First-principles data

formula	theory	remark	result
amorphous Ge34As26Te40	a learned potential	-	mass per unit volume 5.149 g/cm3; atomic density 32.57 atoms/nm³; average number of nearest neighbors per atom 3.019
amorphous Zr56Y44 oxide	r2SCAN with HSE06's shift	a learned potential made the glass	computed Tauc optical gap 5.12 eV; n (λ = 633 nm) 2.107